First-principles data

compound, space group, system, functional, remark, heat of formation [eV per atom]
BaSr2FeO5, Immm, spins ferromagnetic, SCAN+rVV10, doubtful: it includes the strain energy of another functional's geometry, -2.7
Ru2Hf2C3, C2/m, -, PBEsol, -, -0.4
Li3RhO4, I4/mmm, -, r2SCAN, -, -1.3
Mo7 Ru1, "Im-3m, no. 229", -, HSE06, -, 0.1
Li3 Ru2 Y1, "P6/mmm, no. 191", -, PET-OMat-S (machine-learned potential), -, 0.1
As6 Ga1 In6 Sb1, "R3m, no. 160", -, r2SCAN, -, -0.3
SnGeSe4, P-42c, -, SevenNet-l3i5 (machine-learned potential), -, -0.3
Zr3ScS4, Pm-3m, -, optPBE-vdW, -, -1.6